ωB97M-V//ωB97X-D3(BJ) predicts that the gas-phase reaction of MoCl$_{4}$ with Cl$_{2}$ giving the oxidative-addition product MoCl$_{6}$ (remark: this method missed its lab check on activation energies) has an activation enthalpy at 298 K (from separated reactants, triplet path) of 95.8 kJ/mol.

BEEF-vdW on rev-vdW-DF2 geometries gives an ordered monolayer of the aminosilane C10H16F9NSi (O-H* + R-SiMe2(NMe2) → O-SiMe2R* + HNMe2, R = 1H,1H,2H,2H-perfluorohexyl) on hydroxyl-terminated α-Al$_{2}$O$_{3}$(0001) (bridging OH, 15.3 nm⁻²) (2.56 molecules per nm², 2 per cell) (remark: not checked against measurements) a reaction energy per molecule (from the uncoated surface and the gas, negative if favourable) of -0.43 eV.

harmonic transition-state theory on r²SCAN+rVV10//rev-vdW-DF2 predicts that the reaction CHC* → CH* + C* on Sc/Si-terminated ScSi(010) (axes c < a < b) (remark: the same calculation in rev-vdW-DF2 missed its lab check on barriers) has a log10 of the forward rate constant in s⁻¹ (200 °C) of -5.1, a log10 of the forward rate constant in s⁻¹ (300 °C) of -1.9, a log10 of the forward rate constant in s⁻¹ (400 °C) of 0.3 and a log10 of the backward rate constant in s⁻¹ (300 °C, per site at unit coverages) of 3.3.

r²SCAN+rVV10 predicts that the band of the Hf-O stretch of OH bonded to Hf (the higher in wavenumber of 2 such; one mode per cell) at the reacting site before the step Hf-O-H* + SiMe3(NMe2) → Hf-O-SiMe3* + HNMe2 (earlier: HfCl4 binds at O-H and loses Cl as HCl, then H2O replaces the grafted group's Cl with OH, releasing HCl (three times)) on SiO$_{2}$(101) (α-cristobalite, 4.9 single silanols/nm²) (1.6 nm² cell) (remark: not checked against measurements; less sure, as it couples to atoms that were held) has an infrared intensity (per cell, field normal to the surface) of 76 km/mol.

DFT-r2SCAN predicts that Si at the Y position neighboring Si at the Y position in cubic Y$_{2}$O$_{3}$ (Ia$\bar{3}$, cubic) (charge +2, C1 symmetry, local vibrational mode: the 6th highest of 8, mainly a stretch of O-Si) has a share of the mode's kinetic energy (on an O 1.69 Å from the defect's Si, the higher in share of 2 such) of 0.54, a share of the mode's kinetic energy (on the other of the defect's two Si) of 0.31, a share of the mode's kinetic energy (on one of the defect's two Si) of 0.03, a share of the mode's kinetic energy (on an O 1.66 Å from the defect's Si) of 0.03, a share of the mode's kinetic energy (on an O 1.69 Å from the defect's Si, the lower in share of 2 such) of 0.02 and an angle of the motion from a ⟨111⟩ direction (for the other of the defect's two Si) of 18 degrees.

r²SCAN+rVV10 gives Sr at the Bi position in rhombohedral Bi$_{2}$Se$_{3}$ a Bader charge of the Sr atom (defect charge -1) of 1.48 e.

HISS predicts that a substitutional C impurity neighboring interstitial F in Si (net spin 1 μB at charge 0 and 0 μB at charge -1, in a metastable form at charge -1) (remark: one charge is never the lowest (negative U); one charge would lose its carrier to a band; such barriers missed their lab check, and real ones can be far lower) has a classical capture barrier from the configuration-coordinate curves (electron capture at charge 0) of 0.15 eV.

harmonic transition-state theory on RPBE//rev-vdW-DF2 gives Al(CH$_{3}$)$_{3}$_ads → Al(CH$_{3}$)$_{2}$_ads + CH$_{3}$_ads on the Mo(321) slab (areal density of preadsorbed CH$_{3}$ = 7.2 nm⁻²) (1.11 nm² cell) (remark: the saddle has no imaginary mode on a rigid slab; the layer rearranges into a higher form than its reference, and a lower one may exist; the search may have missed a lower arrangement of the layer; may be too fast, as any rise to the separated fragments isn't counted) a log10 of the reaction probability per collision from the gas (300 °C, if the layer doesn't block it) of -27.1.

DFT-r2SCAN predicts that wurtzite AlN co-doped with Ga (4.17% of cation sites) and Gd (4.17% of cation sites) (stress-free, one quasi-random Al44Ga2Gd2N48 cell, lowest unconstrained path found for polarization reversal in 48 formula units) (remark: not checked against measurements) has a switching barrier of 83.6 meV per formula unit.

DFT-HSE06 gives Ag on As's site in As2Se3 (C2/m) (on the 4i site with 6 Se neighbours at a mean 2.68 Å) (remark: a further charge may be stable; this method missed its lab check) a highest stable charge of 0.00 e.

optB88-vdW//rev-vdW-DF2 gives the reaction CH$_{3}$CH$_{2}$I* → C$_{2}$H$_{5}$* + I* on Rh(111) precovered with 1.3 hfac per nm² (1.57 nm² cell, hfac: hexafluoroacetylacetonate) (remark: the same calculation in rev-vdW-DF2 missed its lab check on clean surfaces' barriers; the clean surface's cell may differ in width; further bonds break past the saddle) an energy of the transition state less that on the clean surface, both relative to the gas of -0.42 eV.

LAK with a full core hole on r²SCAN geometries gives an O atom (neighbours Zn at 1.87 Å (which has 4 O), Zn at 2.01 Å (4 O), Zn at 2.01 Å (4 O), Zn at 2.08 Å (4 O)) in amorphous gallium-zinc oxide (1:1 Ga:Zn) (defect-free, quenched sample 8, rearranged to a lower form, 1 eV broadening, energy scale calibrated to ZnO's measured peak) (remark: such values missed their lab check; a learned potential made the glass) an onset of the O K-edge absorption (where the cross-section reaches 0.25 Mb) of 531.88 eV, a centroid of the O K-edge absorption (over 528 to 548 eV) of 538.78 eV, a peak energy of the O K-edge absorption (1st of 3 peaks) of 534.9 eV, a peak energy of the O K-edge absorption (2nd of 3 peaks) of 538.1 eV and a peak energy of the O K-edge absorption (3rd of 3 peaks) of 544.6 eV.

HSE06 ΔSCF on r²SCAN+rVV10 geometries predicts that a C atom (in C6H17HfN2O; bonded to 3 H and C; one of 2 alike) of the adsorbed product of the step O-Hf(NEtMe)3* + H2O → O-Hf(NEtMe)2(OH)* + HNEtMe (earlier: Hf(NEtMe)4 binds at O-H and loses NEtMe as HNEtMe) on amorphous HfO2 with 6.7 OH per nm² (coverage 0.84 per nm²) (remark: its lab check passed, but had no case like this; one small patch, and a learned potential made the glass; the product may have lower forms) has a core-level C 1s binding energy (from the vacuum level of the adsorbate-free surface, calibrated to one measured line) of 289.15 eV.

r²SCAN+rVV10 predicts that an isolated slab of 6 cation layers cleaved from bulk rutile TiO$_{2}$ (P42/mnm) along the (110) plane (2×1 cell, bare, doped with 2 Al for Ti and 1 O vacancy per 38 Å² cell, dopants in the second cation layer) (remark: not checked against measurements) has a mean effective coordination number of Al of 4.85, a mean bond length of Al of 1.845 Å, a mean Bader charge of Al of 2.50 e, a shortest distance from Al to Al of 3.15 Å, a shortest distance from Al to O vacancy of 2.20 Å and a mean change in the bond vectors far from the dopants of 0.02 Å.

RPBE at r²SCAN's lattice predicts that C at the N position neighboring Sc at the Al position in Al1 N1 (charge +3, C1 symmetry, local vibrational mode: the only one, mainly a stretch of N-C) has a harmonic wavenumber of 1118 cm-1.

HSE06 on r²SCAN geometries predicts that an O atom (neighbours Zn at 2.01 Å (which has 3 O), Zn at 2.02 Å (4 O), In at 2.24 Å (5 O), In at 2.28 Å (6 O); 2.65 Å from the defect) at an O vacancy with one H 2.7 Å away (charge -1; as H on metal; the missing O was bonded to 3 In and 1 Zn; the metals nearest to the vacant site are In at 1.5 Å, In at 2.1 Å, Zn at 2.2 Å, In at 2.4 Å and In at 3.7 Å) in amorphous In-Zn oxide (In:Zn = 2:1) (remark: such values missed their lab check; a learned potential made the glass; it may ionize in a larger cell; metals trap two of the electrons, and in HSE06 such forms are almost never as stable as charge +1) has a quadrupole coupling C_Q of ¹⁷O of -2.51 MHz and a field-gradient asymmetry η of 0.74.

DD-RSH-CAM predicts that Pd at the Al position in luzonite Ga$_{0.75}$Al$_{0.25}$As (P$\bar{4}$3m, cubic) (an ordered alloy) (remark: less sure for a partly filled d or f shell; a charge may not be stable) has a transition level above valence band (-2/-3) of 1.86 eV and a transition level below conduction band (-2/-3) of 0.03 eV.

DFT-HSE06 predicts that Cl on O's site next to a vacancy of O in monoclinic ZrO2 (P21/c) (charge +2, spin 1/2, on the O site with 3 Zr at a mean 2.09 Å and the O site with 3 Zr at a mean 2.09 Å, about C1 symmetry, nucleus: Cl with 4 Zr at 2.43 to 3.01 Å and 4 O at 2.70 to 2.77 Å, part of the defect, 3.88 Å from the atom with the most spin) (remark: the isotropic part lacks core polarization; in a test radical the isotropic part was over 25% off the all-electron value) has an isotropic ³⁵Cl hyperfine coupling a of 37.1 MHz and an axial ³⁵Cl hyperfine coupling b (A∥ = a + 2b) of 3.66 MHz.

PBEsol + Kubo-Greenwood predicts that randomly distributed substitutional Sn on Ru sites in Ru (P6$_{3}$/mmc, hexagonal) (6.2 per 100 lattice sites, atoms at rest, averaged over directions) has a residual resistivity of 53.5 μΩ cm and a residual resistivity per defect concentration of 8.6 μΩ cm per % of sites.

DFT-HSE06 predicts that an N vacancy with added H near the interface of Al2O3 on GaN(0001) (0.9 Å into the GaN from interface 2, the N face, (000-1), of GaN against Al2O3) (remark: one site in one model) has a net spin moment (charge state +1) of 1 μB, a length of the H atom's shortest bond, to Ga (charge state +1) of 1.633 Å, an intrinsic atomic orbital (IAO) charge of the H atom (charge state +1) of -0.12 e and a largest Hirshfeld spin of one atom, on Ga (charge state +1) of 0.20 μB.

DFT-r2SCAN predicts that Co on the Ni site at the (111) twin boundary in MnP-type NiSi (substituting for Ni 2.5 Å from the boundary plane, one solute atom per 1.14 nm²) (remark: not checked against measurements) has a segregation energy from a substitutional site in bulk NiSi (negative if bound) of 0.07 eV.

rev-vdW-DF2 gives the surface reaction NH$_{2}$N_ads → NHN_ads + H_ads on single-crystal Pt(111) (remark: this method missed its lab check) an activation barrier from the adsorbed reactant of 0.89 eV.

DFT-r2SCAN gives an Ti atom inserted into amorphous HfAl$_{2}$O$_{5}$ (charge +3, Fermi level at mid-gap, mean over cells' lowest sites) (remark: not checked against measurements; a learned potential made the glass; the glass settled further in some cells) a solution energy (against bulk Ti) of -2.77 eV and a solution energy (against a free Ti atom) of -7.41 eV.

HSE06 (partly with r²SCAN force constants) + T-matrix and Boltzmann transport predicts that Mn at the In position in Ga1 In1 O4 Zn1 (R3m, rhombohedral) (ordered model, charge +1, 3 unpaired electrons, no free-carrier scattering, 1e20 defects/cm³, averaged over directions) (remark: the same calculation in r2SCAN missed its lab check on dopants that give free carriers; the defect's scattering is probably a little low; leaves out scattering by the defect's spin or reorientation; the change in the bonds probably reaches beyond the atoms calculated; the real, disordered material conducts heat much less well; probably a little high, from the phonon mesh) has a reduction of the lattice thermal conductivity at 300 K of 10 % and an added thermal resistivity at 300 K of 4.8 m K/kW.

r²SCAN+rVV10 with HSE06 band edges predicts that Si at the Te position in alpha-Bi$_{2}$Te$_{3}$ (on the 6c site with 3 Bi + 2 Te neighbours at a mean 3.36 Å) (remark: unreliable, as a larger cell changes the relaxation energy greatly; this method missed its lab check on levels) has a relaxation energy (electron capture at charge +4) of 0.12 eV and a mean phonon energy (electron capture at charge +4) of 10 meV.

RPBE predicts that a lone Zr ad-atom on W(110) (remark: the same calculation in r2SCAN+rVV10 missed its lab check on metal adatoms) has an adsorption energy from the free atom (negative if bound) of -5.948 eV.

DFT-r2SCAN gives a Zn atom (bonded to 4 O; 2.45 Å from the defect) at interstitial H (charge +1; as a hydroxyl; nearest metals Zn at 2.5 Å, Zn at 2.5 Å, Zn at 2.5 Å, In at 2.7 Å and In at 2.8 Å) in amorphous indium-zinc oxide (1:1 In:Zn) (remark: such values missed their lab check; a learned potential made the glass; includes a lasting rearrangement of the glass) a quadrupole coupling C_Q of ⁶⁷Zn of -21.0 MHz and a field-gradient asymmetry η of 0.80.

DFT-HSE06 gives interstitial Al in Bi3SbTe6 (R-3m) (an ordered alloy) (remark: a lower state may be missing; spin-orbit coupling matters here, and is left out; this method missed its lab check) a transition level above valence band (+3/+1) of 0.40 eV.

RPBE//rev-vdW-DF2 predicts that Ru(CO)$_{4}$ adsorbed on Ru/Si-terminated CsCl-type RuSi(110) precovered with 14.4 Si per nm² (0.97 nm² cell) (remark: the same calculation in rev-vdW-DF2 missed its lab check on clean surfaces; an adsorbed state may be short-lived; it may split as it lands) has a change in adsorption energy from the clean surface (positive if weaker) of 1.04 eV.

PW6B95-D3(BJ)//ωB97X-D3(BJ) predicts that the gas-phase formation of MoOClF$_{3}$ and HCl from MoOCl$_{2}$F$_{2}$ and HF by protonolysis (remark: the same calculation in ωB97M-V missed its lab check on transition metals' reaction enthalpies) has a reaction enthalpy at 298 K of -12.0 kJ/mol.

rev-vdW-DF2 gives atomic Cl on the Mo/Si-terminated tetragonal MoSi2(110) surface (1.9 Cl atoms/nm², most stable site) (remark: this method missed its lab check on pure metals) an adsorption energy (Cl taken from gaseous HCl minus ½ H2, negative if exothermic) of -1.44 eV.

r²SCAN+rVV10//rev-vdW-DF2 gives the reaction Ni(acac)2(g) + 12 N2O(g) → Ni(s) + 6 CO2(g) + 4 CO(g) + 7 H2(g) + 12 N2(g) (acac: acetylacetonate) (remark: this method missed its lab check, putting depositions too far uphill) an electronic reaction energy of -20.95 eV, a reaction free energy with each gas at 1 bar (200 °C) of -33.85 eV, a reaction free energy with each gas at 1 bar (300 °C) of -36.09 eV and a reaction free energy with each gas at 1 bar (400 °C) of -38.36 eV.